Simulation summary

According to rev-vdW-DF2, Pt in place of one Al atom 4.2 Å below the Al/Ru-terminated RuAl(110) surface has a signed vertical distance of Pt above the clean slab's top atoms of -4.20 Å, an off-center displacement of Pt of 0.01 Å, a closest platinum–ruthenium contact distance of 2.61 Å, a closest platinum–aluminum contact distance of 2.97 Å, a Bader charge on Pt of -0.61 e and a largest atomic displacement in the host lattice of 0.09 Å.

According to rev-vdW-DF2, Pt in place of one Al atom 4.0 Å below the Al-terminated Al3Ti(110) surface (Pt relaxes off the site) has a signed vertical distance of Pt above the clean slab's top atoms of -3.92 Å, an off-center displacement of Pt of 0.88 Å, a closest platinum–aluminum contact distance of 2.46 Å, a closest platinum–titanium contact distance of 2.78 Å, a Bader charge on Pt of -3.07 e and a largest atomic displacement in the host lattice of 0.23 Å.

According to rev-vdW-DF2, one platinum atom incorporated on the molybdenum sublattice of tetragonal MoSi₂ at 3.1 Å below the silicon-terminated (112) face has a signed vertical distance of Pt above the clean slab's top atoms of -3.19 Å, an off-center displacement of Pt of 0.12 Å, a closest platinum–silicon contact distance of 2.58 Å, a closest platinum–molybdenum contact distance of 3.11 Å, a Bader charge on Pt of -1.17 e and a largest atomic displacement in the host lattice of 0.29 Å.

At the rev-vdW-DF2 level, Pt in place of one Si atom 4.2 Å below the Ru/Si-terminated CsCl-type RuSi(110) surface shows a signed vertical distance of Pt above the clean slab's top atoms of -4.21 Å, an off-center displacement of Pt of 0.01 Å, a closest platinum–ruthenium contact distance of 2.57 Å, a closest platinum–silicon contact distance of 2.92 Å, a Bader charge on Pt of -0.45 e and a largest atomic displacement in the host lattice of 0.10 Å.